Simulation summary

r²SCAN run on Cu2MgSnSe4 in I-42m (remark: may be too low, without LO-TO splitting) finished: ω_max = 302 cm-1
r2SCAN+rVV10 run on RbBaPS4 in Pnma finished: ω_max = 589 cm-1, highest LO phonon frequency at Γ = 589 cm-1, mean phonon frequency = 209 cm-1, TD derived from the average phonon frequency = 402 K, largest gap in the vibrational density of states (VDOS) = 127 cm-1, zero-point energy correction = 38.9 meV atom⁻¹
r²SCAN run on orthorhombic CuGeF₅ in Immm (remark: has imaginary modes; may be too low, without LO-TO splitting) finished: ω_max = 656 cm-1
r2SCAN+rVV10 run on tetragonal BiLa₂ in I4/mmm finished: ω_max = 116 cm-1, mean phonon frequency = 83 cm-1, TD derived from the average phonon frequency = 158 K, largest gap in the vibrational density of states (VDOS) = 0 cm-1, zero-point energy correction = 15.4 meV atom⁻¹, mass-specific isochoric heat capacity at 298 K = 0.152 kJ/(kg K)
r²SCAN run on orthorhombic Ta₃NaO₈ in Ibam finished: ω_max = 900 cm-1, mean phonon frequency = 375 cm-1, TD derived from the average phonon frequency = 719 K, largest gap in the vibrational density of states (VDOS) = 0 cm-1, zero-point energy correction = 69.7 meV atom⁻¹, mass-specific isochoric heat capacity at 298 K = 0.322 kJ/(kg K)
r²SCAN run on tetragonal ScGeSbO₆ in P4₂nm finished: ω_max = 804 cm-1, mean phonon frequency = 409 cm-1, TD derived from the average phonon frequency = 785 K, largest gap in the vibrational density of states (VDOS) = 12 cm-1, zero-point energy correction = 76.1 meV atom⁻¹, mass-specific isochoric heat capacity at 298 K = 0.480 kJ/(kg K)
r²SCAN run on rhombohedral InZr₂P₃O₁₂ in R-3c finished: ω_max = 1219 cm-1, highest LO phonon frequency at Γ = 1219 cm-1, mean phonon frequency = 463 cm-1, TD derived from the average phonon frequency = 889 K, largest gap in the vibrational density of states (VDOS) = 352 cm-1, zero-point energy correction = 86.2 meV atom⁻¹
r2SCAN+rVV10 run on orthorhombic InTmBa₂Se₅ in Cmc2₁ finished: ω_max = 252 cm-1, highest LO phonon frequency at Γ = 252 cm-1, mean phonon frequency = 118 cm-1, TD derived from the average phonon frequency = 225 K, largest gap in the vibrational density of states (VDOS) = 17 cm-1, zero-point energy correction = 21.9 meV atom⁻¹
r²SCAN run on cubic HfMg₆S₈ in Fm-3m finished: ω_max = 384 cm-1, highest LO phonon frequency at Γ = 384 cm-1, mean phonon frequency = 221 cm-1, TD derived from the average phonon frequency = 424 K, largest gap in the vibrational density of states (VDOS) = 0 cm-1, zero-point energy correction = 41.1 meV atom⁻¹
r²SCAN run on monoclinic PuAg₃Li₂O₆ in C2/m finished: ω_max = 684 cm-1, highest LO phonon frequency at Γ = 678 cm-1, mean phonon frequency = 295 cm-1, TD derived from the average phonon frequency = 566 K, largest gap in the vibrational density of states (VDOS) = 23 cm-1, zero-point energy correction = 54.8 meV atom⁻¹
r2SCAN+rVV10 run on monoclinic Al₂SrBa₂As₄ in C2/m finished: ω_max = 384 cm-1, mean phonon frequency = 154 cm-1, TD derived from the average phonon frequency = 295 K, largest gap in the vibrational density of states (VDOS) = 35 cm-1, zero-point energy correction = 28.6 meV atom⁻¹, mass-specific isochoric heat capacity at 298 K = 0.296 kJ/(kg K)
r²SCAN run on rhombohedral Zn₁₇Y₂ in R-3m finished: ω_max = 273 cm-1, mean phonon frequency = 141 cm-1, TD derived from the average phonon frequency = 270 K, largest gap in the vibrational density of states (VDOS) = 0 cm-1, zero-point energy correction = 26.2 meV atom⁻¹, mass-specific isochoric heat capacity at 298 K = 0.352 kJ/(kg K)